1. P-doped silica glass (PSG, atomic P/Si = 1/8, Si₃₂P₄O₇₄ supercell), reaction P-O + HF → P-F + H-O of one molecule with one P-O bond, at the saddle point for cleavage of one representative 1.57 Å bond between the attacked P, bound to 4 O, and the leaving O, bridging 1 P and 1 Si at 132°: r2SCAN+rVV10 (remark: the glass is a bond-switching model; other bonds change too; the highest of 2 saddles; the H passes by way of another atom; a higher saddle may lie on the way) Bader charge of the attacked P 3.77 e, Bader charge of the leaving O -1.49 e, Bader charge of the molecule's F -0.82 e, Bader charge of the transferred H 0.66 e